Relaxed structures from a DFT study of one Ar atom in amorphous MgSiO3

They can include metastable forms, forms that only their symmetry keeps from distorting, and reference structures, such as a clean host or a free molecule. Many lattices were held, and may come from another functional. Learned potentials proposed many of the starting structures, and made any amorphous part.

A cell of the film with one added Ar (1 Ar, 22 Mg, 66 O and 22 Si atoms), relaxed in r2SCAN+rVV10:
111
Lattice="11.1061 0.2487 0.2754 0.2443 10.8023 -0.1162 0.2695 -0.1148 10.902" pbc="T T T"
Si 4.902 7.338 0.234
O 5.642 8.75 0.37
O 4.854 3 0.494
O 10.103 6.625 0.463
O 5.772 6.068 0.642
Mg 8.619 8.454 0.565
Si 3.824 1.757 0.721
O 4.602 0.388 0.791
O 9.274 1.483 0.844
O 1.344 6.733 1.035
O 9.363 4.104 1.089
Mg 3.748 9.627 1.164
Mg 7.619 2.799 1.313
O 3.691 7.57 1.314
Si 9.485 5.618 1.616
O 8.055 6.376 1.649
Mg 6.46 10.493 1.608
O 3.301 4.998 1.785
Si 2.668 6.412 1.942
Si 6.571 5.82 2.034
O 3.175 2.2 2.172
Mg 10.282 2.452 2.177
O 6.532 4.271 2.365
O 7.664 8.963 2.388
O 2.63 10.525 2.444
O 6.818 1.406 2.484
Mg 4.535 3.77 2.502
Ar 10.979 9.87 2.469
Si 2.194 1.222 3.137
O 10.175 5.662 3.057
O 5.215 9.482 3.069
O 0.655 1.783 3.158
O 6.087 6.837 3.243
Si 6.469 8.5 3.384
O 2.374 6.782 3.478
O 8.979 2.323 3.703
Si 7.49 1.705 3.903
Mg 3.556 9.961 4.241
O 4.476 4.271 4.437
Mg 0.992 7.747 4.414
O 10.05 7.94 4.424
Si 9.81 6.35 4.518
O 2.935 1.16 4.582
O 6.489 2.628 4.78
O 7.594 0.38 4.887
Mg 3.011 5.489 4.949
O 7.006 8.458 4.93
Mg 8.877 9.39 4.998
O 1.681 9.514 4.969
Mg 10.426 1.885 5.083
O 8.486 5.731 5.156
O 11.154 5.979 5.382
O 10.331 10.706 5.434
Si 5.458 3.614 5.516
O 1.875 3.905 5.519
Mg 6.677 6.474 5.456
O 4.308 8.917 5.723
Si 0.422 4.405 5.956
O 2.011 7.078 6.014
Si 0.634 10.232 5.957
Mg 2.443 2.129 6.169
O 10.324 3.604 6.159
O 0.701 1.025 6.437
O 6.377 4.642 6.367
O 4.411 6.434 6.374
Si 3.44 7.757 6.429
Si 7.532 0.673 6.552
O 4.521 2.75 6.605
Mg 8.378 4.122 6.601
Mg 6.145 9.129 6.67
O 5.869 0.553 6.797
O 8.255 2.04 6.925
O 8.125 9.975 6.988
Mg 0.567 7.174 7.438
O 6.934 7.191 7.374
O 0.615 5.017 7.512
O 9.685 7.569 7.539
Si 4.897 1.527 7.646
O 11.49 9.579 7.6
O 3.397 0.909 7.911
Mg 5.502 5.814 7.927
O 3.036 8.327 7.904
Si 8.343 6.958 8.224
Mg 10.575 1.593 8.337
O 1.971 2.884 8.346
Mg 9.593 9.453 8.252
O 8.485 5.338 8.428
O 5.36 9.43 8.514
Si 0.807 3.963 8.76
O 5.6 1.882 9.033
O 9.221 0.512 9.147
Si 2.307 1.411 9.066
Si 4.051 8.684 9.101
O 1 0.534 9.177
O 10.575 3.353 9.197
O 5.315 4.472 9.195
O 0.958 7.364 9.373
Mg 1.174 9.377 9.46
O 4.613 7.155 9.592
O 8.181 7.946 9.556
Mg 6.826 9.425 9.744
Mg 8.985 4.147 9.897
Si 5.888 3.239 9.954
O 1.196 4.811 10.066
O 3.133 9.367 10.226
O 7.433 3.203 10.397
O 2.942 1.703 10.5
Si 0.847 6.329 10.567
O 10.407 9.593 10.639
Si 9.231 0.158 10.732
O 7.996 10.334 10.972

A cell of the film with one added Ar (1 Ar, 22 Mg, 66 O and 22 Si atoms), relaxed in r2SCAN+rVV10:
111
Lattice="11.1061 0.2487 0.2754 0.2443 10.8023 -0.1162 0.2695 -0.1148 10.902" pbc="T T T"
Si 4.978 7.331 0.229
O 7.792 10.401 0.167
O 10.29 9.81 0.277
O 5.769 8.71 0.409
O 4.847 2.969 0.521
O 10.111 6.77 0.535
O 5.815 6.033 0.619
Si 3.835 1.709 0.74
Mg 8.679 8.484 0.685
O 4.632 0.349 0.802
O 9.247 1.582 0.861
O 9.133 4.282 0.875
O 1.432 6.684 0.95
Ar 0.913 3.552 1.247
Mg 3.809 9.589 1.218
Mg 7.639 2.881 1.288
O 3.762 7.556 1.306
Si 9.402 5.689 1.553
O 8.032 6.559 1.702
Mg 6.487 10.524 1.652
O 3.382 4.991 1.802
Si 2.727 6.403 1.911
Si 6.581 5.874 2.044
O 3.171 2.115 2.201
Mg 10.319 2.167 2.318
O 6.582 4.326 2.39
O 2.603 10.44 2.44
O 6.785 1.481 2.479
Mg 4.598 3.74 2.511
O 7.719 9.097 2.604
O 10.07 5.552 3.002
O 5.187 9.493 3.063
Si 2.198 1.117 3.183
O 6.046 6.888 3.231
O 0.648 1.603 3.311
O 2.394 6.779 3.436
Si 6.429 8.527 3.447
O 8.966 2.3 3.727
Si 7.458 1.734 3.906
O 10.062 7.931 4.206
Mg 3.537 9.892 4.262
O 4.504 4.288 4.432
Si 9.79 6.35 4.422
Mg 0.983 7.706 4.37
Mg 8.851 9.431 4.532
O 2.978 1.08 4.606
O 6.507 2.663 4.818
O 7.538 0.382 4.863
Mg 3.024 5.488 4.914
O 1.649 9.489 4.898
O 6.962 8.463 4.984
O 8.48 5.79 5.145
Mg 10.337 1.872 5.18
O 11.172 6.012 5.254
O 10.277 10.65 5.301
O 1.862 3.892 5.441
Si 5.458 3.644 5.541
Mg 6.674 6.5 5.517
Si 0.413 4.438 5.85
O 4.31 8.907 5.752
Si 0.572 10.199 5.854
O 2.039 7.067 5.994
Mg 2.388 2.101 6.13
O 10.296 3.665 6.059
O 0.612 0.994 6.4
O 6.394 4.649 6.401
O 4.448 6.416 6.381
Si 3.464 7.726 6.447
Si 7.513 0.656 6.533
O 4.492 2.79 6.604
Mg 8.395 4.155 6.575
Mg 6.154 9.145 6.718
O 5.84 0.599 6.754
O 8.338 1.98 6.899
O 8.04 10.01 7.075
O 0.591 5.029 7.404
O 6.937 7.209 7.432
Mg 0.605 7.254 7.437
O 9.709 7.517 7.479
O 11.438 9.563 7.486
Si 4.854 1.54 7.614
O 3.347 0.927 7.859
O 3.066 8.268 7.932
Mg 5.522 5.81 7.972
Mg 9.57 9.41 8.106
Si 8.378 6.964 8.225
Mg 10.58 1.487 8.383
O 1.933 2.899 8.361
O 8.471 5.341 8.42
O 5.373 9.462 8.564
Si 0.729 3.981 8.659
O 5.522 1.858 9.025
Si 2.304 1.426 9.059
O 10.524 3.325 9.089
Si 4.07 8.684 9.12
O 1.021 0.515 9.212
O 5.268 4.45 9.216
O 9.371 0.296 9.281
O 0.885 7.513 9.396
O 8.312 8 9.54
O 4.676 7.166 9.598
Mg 8.921 4.094 9.832
Mg 1.18 9.449 9.804
Mg 6.905 9.439 9.753
Si 5.843 3.2 9.95
O 1.06 4.937 9.899
O 7.394 3.102 10.333
O 3.173 9.339 10.279
O 2.987 1.667 10.483
Si 0.808 6.412 10.537
Si 9.303 0.121 10.895

A cell of the film with one added Ar (1 Ar, 22 Mg, 66 O and 22 Si atoms), relaxed in r2SCAN+rVV10:
111
Lattice="11.1061 0.2487 0.2754 0.2443 10.8023 -0.1162 0.2695 -0.1148 10.902" pbc="T T T"
Si 4.929 7.412 0.233
O 7.726 10.517 0.236
O 10.233 9.819 0.299
O 1.894 6.012 0.431
O 5.693 8.807 0.408
O 4.68 3.162 0.509
Si 3.716 1.847 0.704
O 5.723 6.096 0.666
O 4.538 0.497 0.799
O 9.25 1.619 0.836
O 10.351 6.78 0.771
Mg 8.68 8.552 0.762
O 9.343 4.189 1.056
Mg 3.711 9.684 1.122
O 3.683 7.624 1.268
Mg 7.622 2.828 1.45
Si 9.509 5.682 1.635
O 8.086 6.493 1.598
Mg 6.383 10.584 1.669
Si 2.52 6.573 1.827
Si 6.605 5.908 2.015
O 3.066 2.347 2.143
Mg 10.278 2.582 2.135
O 2.574 10.628 2.344
O 6.551 4.362 2.375
Mg 4.521 3.895 2.531
O 6.61 1.534 2.601
O 1.48 7.429 2.611
O 7.702 9.117 2.598
O 3.229 5.397 2.67
Si 2.134 1.298 3.087
O 0.601 1.85 3.101
O 10.061 5.512 3.122
O 5.174 9.528 3.051
O 6.092 6.924 3.188
Si 6.412 8.551 3.446
O 8.914 2.323 3.606
Si 7.439 1.751 3.944
Mg 3.507 10.032 4.182
Mg 0.895 7.815 4.307
O 9.943 7.928 4.322
O 2.879 1.211 4.527
O 4.598 4.197 4.518
Si 9.778 6.35 4.51
Mg 8.808 9.455 4.537
Mg 3.012 5.317 4.656
O 7.508 0.402 4.879
Mg 10.413 1.84 4.949
O 1.691 9.521 4.859
O 6.753 2.783 5.008
O 6.957 8.469 4.979
O 10.318 10.665 5.115
O 8.486 5.718 5.205
O 11.211 6.069 5.296
O 1.855 3.862 5.394
O 2.345 7.004 5.603
Si 5.527 3.647 5.673
Mg 6.762 6.541 5.651
O 4.335 9.104 5.692
O 10.294 3.626 5.818
Si 0.393 4.397 5.76
Si 0.557 10.199 5.755
Mg 2.351 2.084 6.157
Mg 8.346 3.885 6.195
O 0.58 0.978 6.324
Si 3.631 7.781 6.272
O 4.82 6.681 6.378
O 6.446 4.657 6.535
Si 7.568 0.612 6.555
O 4.543 2.755 6.676
Mg 6.186 9.112 6.719
O 5.926 0.62 6.889
O 8.491 1.866 6.925
O 8.125 9.933 6.976
O 0.452 4.903 7.334
O 11.372 9.499 7.332
Mg 0.653 7.224 7.413
O 7.111 7.237 7.55
Si 4.863 1.516 7.713
O 9.793 7.423 7.659
O 3.069 8.195 7.78
O 3.338 0.919 7.899
Mg 5.712 5.906 8.056
Mg 10.394 1.365 8.207
Mg 9.564 9.336 8.151
O 1.718 2.757 8.279
Ar 3.093 5.209 8.262
Si 0.467 3.805 8.542
Si 8.463 6.984 8.473
O 5.356 9.461 8.527
O 10.271 3.153 8.894
Si 2.186 1.342 9.04
O 8.471 5.495 9.023
Si 4.032 8.659 9.012
O 5.471 1.873 9.143
O 0.941 0.377 9.152
O 5.54 4.497 9.242
O 9.29 0.229 9.282
O 0.929 7.372 9.394
O 4.694 7.201 9.581
O 8.374 8.189 9.637
Mg 6.885 9.524 9.781
O 0.582 4.687 9.861
Mg 1.12 9.364 9.894
Si 5.89 3.218 10.028
Mg 8.934 3.967 10.001
O 3.13 9.325 10.169
O 2.828 1.722 10.468
O 7.39 2.992 10.527
Si 0.85 6.179 10.456
Si 9.26 0.148 10.908

A cell of the film with one added Ar (1 Ar, 22 Mg, 66 O and 22 Si atoms), relaxed in r2SCAN+rVV10:
111
Lattice="11.1061 0.2487 0.2754 0.2443 10.8023 -0.1162 0.2695 -0.1148 10.902" pbc="T T T"
Si 4.896 7.357 0.225
O 10.146 9.844 0.213
O 2.034 5.742 0.427
O 7.669 10.587 0.413
O 4.809 3.057 0.533
O 5.614 8.758 0.478
O 5.733 6.045 0.591
Si 3.822 1.765 0.704
O 4.615 0.387 0.758
O 9.214 1.675 0.81
Mg 8.531 8.646 0.838
O 10.511 6.663 0.974
O 9.396 4.189 1.075
Mg 3.694 9.6 1.071
O 3.644 7.539 1.261
Mg 7.604 2.869 1.364
O 8.097 6.522 1.479
Si 9.483 5.67 1.703
Si 2.573 6.407 1.838
Si 6.628 5.917 1.942
Mg 6.361 10.603 1.867
O 3.196 2.239 2.144
Mg 10.31 2.582 2.078
O 6.634 4.379 2.334
O 2.597 10.531 2.342
Mg 4.661 3.777 2.549
O 1.41 7.207 2.511
O 6.577 1.633 2.606
O 3.356 5.264 2.639
O 7.728 9.099 2.684
O 0.694 1.848 2.986
Si 2.201 1.225 3.05
O 6.105 6.912 3.112
O 5.223 9.501 3.147
O 9.786 5.482 3.245
O 8.968 2.329 3.538
Si 6.446 8.488 3.517
Si 7.5 1.788 3.901
Mg 1.029 7.808 4.238
Mg 3.529 9.957 4.241
O 10.034 7.924 4.442
O 2.953 1.142 4.485
O 4.731 4.098 4.511
Mg 3.214 5.282 4.609
Si 9.831 6.351 4.629
Mg 8.87 9.443 4.638
O 7.522 0.42 4.809
Mg 10.508 1.891 4.817
O 10.39 10.761 4.918
O 6.888 2.806 5.024
O 2.802 7.139 5.003
O 7.005 8.331 5.041
O 1.689 9.52 5.016
O 11.349 5.971 5.173
O 2.002 3.861 5.397
O 8.627 5.757 5.509
Si 5.623 3.6 5.712
O 10.362 3.619 5.69
Si 0.499 4.327 5.669
O 4.524 9.115 5.721
Si 0.521 10.375 5.711
Mg 6.852 6.472 5.852
Mg 2.479 2.069 6.092
Si 3.816 7.728 6.114
O 0.674 1.156 6.167
Mg 8.434 3.818 6.15
O 4.848 6.484 6.294
Si 7.618 0.635 6.479
O 6.517 4.562 6.648
O 4.601 2.695 6.671
Mg 6.239 9.201 6.741
Ar 0.938 7.472 6.842
O 8.179 9.926 6.802
O 5.991 0.597 6.882
O 8.551 1.858 6.895
O 0.451 4.72 7.294
O 11.045 10.153 7.416
Si 4.927 1.473 7.725
O 3.278 8.064 7.653
O 6.91 7.083 7.778
O 9.48 7.635 7.758
O 3.41 0.861 7.915
Mg 5.417 5.824 8.073
Mg 10.415 1.225 8.207
Mg 9.437 9.495 8.198
O 1.91 2.77 8.357
Si 0.584 3.671 8.543
Mg 10.732 6.493 8.62
O 5.383 9.478 8.565
Si 8.246 7.126 8.679
O 10.377 3.042 8.944
Si 4.062 8.609 8.95
Si 2.276 1.293 9.064
O 5.589 1.809 9.144
O 0.982 0.403 9.204
O 5.166 4.385 9.203
O 9.036 0.364 9.329
O 8.888 5.744 9.273
O 4.653 7.15 9.579
O 0.867 7.314 9.595
O 0.538 4.764 9.733
O 8.119 8.321 9.793
Mg 1.082 9.332 9.869
Si 5.857 3.234 9.982
Mg 9.08 3.985 10.026
Mg 6.68 9.767 9.998
O 3.112 9.27 10.082
O 7.394 3.236 10.423
O 2.934 1.648 10.486
Si 0.958 6.097 10.626
Si 9.165 0.195 10.927

A cell of the film (22 Mg, 66 O and 22 Si atoms), relaxed in r2SCAN+rVV10:
110
Lattice="11.1061 0.2487 0.2754 0.2443 10.8023 -0.1162 0.2695 -0.1148 10.902" pbc="T T T"
Si 4.927 7.376 0.237
O 7.728 10.498 0.225
O 10.235 9.819 0.262
O 5.707 8.762 0.405
O 4.711 3.133 0.539
O 1.909 6.035 0.51
Si 3.75 1.819 0.738
O 5.716 6.048 0.651
O 4.573 0.467 0.824
O 9.219 1.628 0.814
O 10.367 6.774 0.765
Mg 8.681 8.542 0.75
O 9.366 4.187 1.024
Mg 3.727 9.662 1.136
O 3.715 7.615 1.301
Mg 7.582 2.84 1.372
Si 9.518 5.674 1.62
O 8.088 6.477 1.551
Mg 6.416 10.568 1.697
Si 2.543 6.595 1.9
Si 6.617 5.884 1.995
Mg 10.28 2.551 2.138
O 3.103 2.321 2.176
O 6.568 4.344 2.372
O 2.6 10.603 2.366
O 6.682 1.526 2.593
Mg 4.514 3.899 2.551
O 7.713 9.092 2.586
O 1.524 7.494 2.66
O 3.253 5.428 2.757
Si 2.161 1.271 3.111
O 0.63 1.83 3.107
O 10.037 5.509 3.119
O 5.196 9.511 3.071
O 6.112 6.898 3.175
Si 6.436 8.525 3.442
O 8.987 2.303 3.646
Si 7.503 1.745 3.942
Mg 3.523 9.983 4.209
Mg 0.877 7.814 4.346
O 9.937 7.907 4.349
O 4.649 4.139 4.519
Si 9.77 6.326 4.522
O 2.901 1.172 4.554
Mg 8.822 9.428 4.656
Mg 3.132 5.334 4.776
O 7.544 0.394 4.884
O 1.718 9.507 4.92
Mg 10.472 1.837 4.982
O 6.815 2.764 5.018
O 6.96 8.427 4.982
O 8.479 5.691 5.221
O 10.352 10.653 5.184
O 11.201 6.04 5.296
O 1.912 3.859 5.393
Mg 6.723 6.485 5.633
Si 5.571 3.596 5.68
O 2.252 6.992 5.667
O 4.358 8.982 5.705
Si 0.458 4.403 5.779
Si 0.594 10.192 5.823
O 10.354 3.619 5.903
Mg 2.412 2.088 6.171
Mg 8.388 3.886 6.252
O 4.664 6.476 6.335
Si 3.584 7.707 6.302
O 0.625 0.976 6.369
Si 7.608 0.598 6.558
O 6.459 4.614 6.567
O 4.58 2.694 6.666
Mg 6.202 9.105 6.721
O 5.967 0.571 6.916
O 8.178 9.899 6.928
O 8.515 1.855 6.96
O 0.619 4.951 7.35
Mg 0.656 7.182 7.422
O 11.407 9.489 7.404
O 7.024 7.224 7.517
O 9.764 7.405 7.631
Si 4.9 1.48 7.731
O 3.076 8.138 7.811
O 3.377 0.886 7.927
Mg 5.622 5.839 8.046
Mg 10.405 1.408 8.222
Mg 9.577 9.322 8.171
O 1.851 2.804 8.301
Si 8.407 6.975 8.414
O 5.356 9.429 8.533
Si 0.598 3.842 8.554
O 10.374 3.216 8.887
O 8.39 5.464 8.918
Si 4.035 8.628 9.031
Si 2.235 1.356 9.059
O 0.957 0.431 9.166
O 5.526 1.848 9.152
O 5.209 4.441 9.198
O 9.285 0.247 9.267
O 0.956 7.37 9.407
O 4.668 7.159 9.591
O 8.346 8.168 9.596
Mg 1.129 9.378 9.844
Mg 6.866 9.509 9.796
O 0.697 4.702 9.882
Si 5.816 3.257 10.001
Mg 8.976 4.004 9.955
O 3.136 9.315 10.177
O 2.869 1.693 10.499
O 7.347 3.163 10.461
Si 0.901 6.195 10.488
Si 9.255 0.146 10.89

A cell of the film with one added Ar (1 Ar, 22 Mg, 66 O and 22 Si atoms), relaxed in r2SCAN+rVV10:
111
Lattice="10.9945 -0.0301 -0.0708 -0.03 10.5955 -0.1813 -0.0711 -0.1812 11.2351" pbc="T T T"
O 2.772 8.2 -0.046
Mg 2.569 1.461 0.085
Si 1.149 4.556 0.214
O 4.004 -0.009 0.256
O 4.267 3.889 0.407
Mg 6.76 1.366 0.508
Si 9.442 3.469 0.624
O 8.268 4.561 0.897
Si 3.414 9.349 0.939
O 10.332 9.521 0.965
O 10.881 4.048 1.089
O 9.052 1.988 1.222
O 8.323 7.173 1.248
O 2.079 5.46 1.269
O 6.909 10.296 1.361
Mg 4.172 5.785 1.54
O 6.077 5.709 1.637
Si 7.676 5.867 1.815
O 4.679 8.714 1.779
O 3.133 2.055 1.901
Si 4.385 3.074 1.863
Mg 8.566 8.962 1.927
O 5.857 2.387 2.021
O 2.334 9.91 2.021
Si 5.909 9.611 2.415
Mg 0.462 10.179 2.538
Si 9.494 1.513 2.824
Si 1.729 6.011 2.82
O 0.527 7.107 2.784
O 0.114 1.564 2.909
O 4.163 4.263 2.905
Mg 3.385 0.634 3.227
O 3.142 6.759 3.235
O 9.062 0.02 3.255
O 7.851 5.427 3.412
O 6.846 8.757 3.39
Mg 5.887 4.807 3.517
O 5.267 0.172 3.603
O 8.637 2.585 3.649
Mg 6.76 1.68 3.734
Mg 1.19 2.883 3.817
O 1.388 4.785 3.755
O 9.171 7.93 3.841
Si 10.735 7.639 4.041
O 0.396 9.223 4.322
O 5.442 6.383 4.525
Mg 7.292 7.145 4.483
O 2.479 1.64 4.589
O 6.298 3.335 4.819
Si 3.952 6.959 4.753
Mg 8.428 9.653 4.792
Mg 8.422 4.09 4.857
O 4.029 8.495 5.235
Mg 5.49 9.899 5.292
O 0.027 6.695 5.364
O 7.373 0.701 5.509
O 0.386 3.373 5.656
Mg 1.289 5.192 5.734
O 3.11 6.078 5.844
O 7.026 8.613 5.913
Si 0.177 9.784 5.935
O 10.851 0.775 5.965
Si 3.161 1.682 6.035
O 3.96 3.122 6.217
O 8.086 5.922 6.151
O 4.094 0.445 6.288
Si 5.568 3.291 6.261
O 9.768 9.059 6.263
O 8.592 3.001 6.554
Si 0.408 2.17 6.718
Mg 9.728 7.136 6.703
Si 7.704 1.655 6.795
O 1.439 9.438 6.769
O 5.712 4.771 6.906
Mg 3.321 9.343 6.95
O 1.999 1.866 7.19
O 6.217 2.206 7.257
Si 7.016 5.654 7.359
Mg 3.767 5.323 7.529
Si 6.569 8.515 7.458
O 5.331 9.482 7.709
O 1.826 4.689 7.849
O 6.173 6.968 7.776
O 10.511 5.816 7.925
O 8.33 0.835 8.052
O 10.839 2.543 8.11
Mg 9.482 4.019 8.088
O 7.846 8.842 8.437
O 7.794 4.98 8.588
Si 0.953 5.755 8.727
Mg 2.411 3.029 8.813
O 2.018 6.997 8.779
O 3.021 9.404 8.949
O 4.17 4.226 9.098
Si 7.982 10.342 9.053
Mg 4.707 -0.134 9.597
Mg 10.471 1.62 9.74
Si 2.07 8.367 9.685
O 3.823 1.784 9.759
O 0.482 8.704 9.921
O 9.442 -0.176 10.058
O 6.717 0.137 10.074
Si 4.686 3.132 10.157
O 9.278 3.141 10.235
Mg 7.474 4.205 10.27
O 0.614 5.385 10.277
O 6.237 2.799 10.408
Ar 5.77 7.421 10.529
O 1.648 3.085 10.685
Si 10.716 9.799 10.744
O 0.684 0.57 10.947

A cell of the film with one added Ar (1 Ar, 22 Mg, 66 O and 22 Si atoms), relaxed in r2SCAN+rVV10:
111
Lattice="10.9945 -0.0301 -0.0708 -0.03 10.5955 -0.1813 -0.0711 -0.1812 11.2351" pbc="T T T"
O 2.834 8.182 -0.087
Mg 2.598 1.456 0.084
Si 1.149 4.556 0.191
O 4.036 -0.003 0.27
O 4.216 3.874 0.407
Mg 6.759 1.39 0.535
Si 9.445 3.498 0.643
O 8.292 4.626 0.883
Si 3.451 9.328 0.919
O 10.317 9.532 0.968
O 10.89 4.074 1.088
O 9.054 2.021 1.248
O 2.069 5.467 1.247
O 8.168 7.255 1.394
O 6.936 10.318 1.395
Mg 4.136 5.798 1.529
O 6.029 5.662 1.586
O 4.733 8.686 1.732
Si 7.609 5.872 1.826
O 3.097 2.057 1.913
Si 4.35 3.079 1.871
O 5.828 2.408 2.036
Mg 8.567 9.027 1.956
O 2.356 9.867 2.002
Si 5.908 9.625 2.417
Mg 0.478 10.183 2.524
O 0.48 7.096 2.745
Si 9.501 1.528 2.848
Si 1.695 6.011 2.798
O 0.123 1.57 2.922
O 4.112 4.272 2.906
Mg 3.366 0.618 3.211
O 3.099 6.776 3.219
O 9.076 0.036 3.288
O 7.79 5.413 3.411
Mg 5.842 4.798 3.51
O 6.794 8.838 3.497
O 5.231 0.191 3.569
Mg 6.743 1.683 3.741
O 8.621 2.592 3.656
O 1.363 4.782 3.731
Mg 1.241 2.872 3.813
O 9.145 7.941 3.86
Si 10.712 7.637 4.016
O 0.393 9.21 4.297
O 5.411 6.4 4.479
Mg 7.267 7.154 4.483
O 2.512 1.613 4.604
Si 3.921 6.967 4.732
O 6.282 3.346 4.818
Mg 8.388 4.104 4.838
Mg 8.421 9.654 4.832
O 4.012 8.499 5.222
Mg 5.514 9.847 5.228
O 0.019 6.683 5.325
O 7.353 0.698 5.522
O 0.452 3.345 5.661
Mg 1.279 5.187 5.716
O 3.098 6.074 5.826
Si 0.196 9.763 5.918
O 10.88 0.755 5.958
Si 3.203 1.656 6.047
O 7.004 8.576 5.971
O 8.074 5.933 6.147
O 3.963 3.122 6.237
O 4.164 0.44 6.301
Si 5.567 3.327 6.265
O 9.788 9.046 6.263
O 8.631 2.992 6.488
Si 0.45 2.138 6.717
Mg 9.733 7.116 6.67
O 1.469 9.405 6.73
Si 7.713 1.682 6.78
O 5.69 4.834 6.869
Mg 3.347 9.347 6.96
O 2.036 1.819 7.203
O 6.248 2.271 7.266
Si 7.03 5.645 7.374
Mg 3.767 5.305 7.507
Si 6.58 8.511 7.529
O 1.872 4.675 7.845
O 10.56 5.761 7.84
O 5.298 9.412 7.79
Mg 9.515 3.976 8.017
O 6.291 6.958 7.96
O 8.343 0.907 8.056
O 10.874 2.521 8.104
O 7.868 8.946 8.43
O 7.796 4.831 8.513
Si 0.981 5.745 8.69
O 2.004 7.023 8.745
Mg 2.443 3.016 8.8
O 2.99 9.463 8.955
O 4.198 4.229 9.097
Si 8.04 -0.17 9.245
Mg 4.72 -0.129 9.611
Si 2.077 8.383 9.671
Mg 10.586 1.695 9.806
O 3.839 1.79 9.763
O 0.503 8.73 9.947
O 9.479 -0.108 10.061
O 6.738 0.192 10.091
Ar 9.088 6.979 10.104
Si 4.695 3.142 10.171
Mg 7.51 4.181 10.245
O 0.646 5.384 10.242
O 9.304 3.15 10.257
O 6.239 2.82 10.458
O 1.605 3.062 10.655
Si 10.724 9.827 10.756
O 0.718 0.573 11.01

A cell of the film with one added Ar (1 Ar, 22 Mg, 66 O and 22 Si atoms), relaxed in r2SCAN+rVV10:
111
Lattice="10.9945 -0.0301 -0.0708 -0.03 10.5955 -0.1813 -0.0711 -0.1812 11.2351" pbc="T T T"
O 2.785 8.349 0.014
O 4.052 3.259 0.217
Si 0.997 4.502 0.227
O 4.085 0.125 0.251
Mg 2.664 1.587 0.274
Mg 6.796 1.391 0.521
Si 9.223 3.522 0.539
O 8.166 4.732 0.536
O 6.065 6.027 0.679
Si 3.482 9.483 0.939
O 10.407 9.472 0.95
O 10.674 4.087 1.054
O 8.323 7.364 1.097
O 1.965 5.281 1.295
O 8.809 2.138 1.353
Si 7.547 6.048 1.406
O 6.897 10.327 1.386
O 4.714 8.672 1.724
Si 4.418 3.15 1.804
Mg 8.603 9.047 1.893
Mg 4.68 6.492 2.005
O 5.797 2.329 2.067
O 2.468 10.083 2.057
O 3.053 2.287 2.205
Si 5.943 9.583 2.421
Mg 0.546 10.33 2.393
O 4.468 4.568 2.521
O 0.523 7.068 2.677
O 0.066 1.662 2.823
Si 1.701 5.94 2.79
Si 9.439 1.656 2.873
O 7.485 5.569 2.962
O 8.936 0.166 3.263
O 3.044 6.775 3.291
O 6.863 8.659 3.322
Mg 3.487 0.731 3.372
Mg 1.475 2.881 3.427
O 5.275 0.061 3.654
Mg 6.792 1.575 3.735
Mg 5.985 4.611 3.715
O 9.202 7.972 3.694
O 8.667 2.715 3.807
O 1.389 4.761 3.827
Si 10.764 7.717 3.891
O 0.399 9.351 4.138
O 5.34 6.388 4.293
Mg 7.367 7.017 4.37
O 2.412 1.693 4.648
Mg 8.335 9.552 4.714
O 5.933 2.995 4.778
Si 3.876 6.89 4.801
Mg 9.133 3.976 5.212
O 0.144 6.902 5.263
O 3.955 8.419 5.29
Mg 5.438 9.807 5.399
O 7.253 0.52 5.541
Si 0.115 9.942 5.708
O 10.852 0.915 5.771
Mg 1.175 5.312 5.831
O 7.018 8.439 5.834
O 0.091 3.58 5.86
O 8.021 5.572 5.888
O 3.134 5.981 5.937
Si 3.053 1.663 6.107
O 9.728 9.231 6.103
O 3.94 0.37 6.291
Si 5.464 3.145 6.291
O 3.855 3.058 6.446
O 8.527 2.76 6.577
Si 0.257 2.24 6.741
O 5.706 4.684 6.749
O 1.221 9.309 6.681
Si 7.588 1.476 6.796
Mg 10.728 7.745 6.938
Mg 3.183 9.275 6.919
O 1.827 1.815 7.171
Si 7.107 5.455 7.225
O 6.138 2.079 7.293
Si 6.659 8.389 7.406
Mg 3.922 5.193 7.64
O 5.382 9.351 7.626
O 0.171 6.056 7.689
O 6.392 6.822 7.785
O 8.282 0.847 8.122
O 10.769 2.374 8.202
O 2.146 4.498 8.165
O 7.909 8.876 8.339
Mg 8.951 3.227 8.452
O 7.7 4.709 8.52
Si 1.25 5.686 8.79
Mg 2.22 2.736 8.863
O 3.031 9.424 8.899
O 2.352 6.904 8.963
Si 8.036 10.3 9.092
O 3.904 1.782 9.338
O 4.77 4.407 9.286
Mg 4.776 -0.152 9.485
Si 2.182 8.35 9.709
Ar 9.197 6.849 9.766
O 0.553 8.619 9.807
O 9.517 10.36 9.866
Mg 10.765 1.634 10.003
Si 4.808 2.969 10.025
O 6.758 0.036 10.12
Mg 6.612 4.778 10.249
O 0.621 5.333 10.243
O 9.306 2.827 10.28
O 6.332 2.73 10.467
O 1.409 2.928 10.727
Si 10.801 9.687 10.709
O 0.879 0.381 11.04
